Simulation summary

1. non-crystalline Al2O3 carrying 7.2 OH per nm² of surface, surface Al atom (bonded to 6 O; 2.8 Å below the surface's top heavy atom): HSE06 ΔSCF on r2SCAN+rVV10 geometries (remark: one small patch, and a learned potential made the glass; the surface is metastable, as it has a lower form) Al 2p3/2 binding energy shift relative to the substrate peak 0.46 eV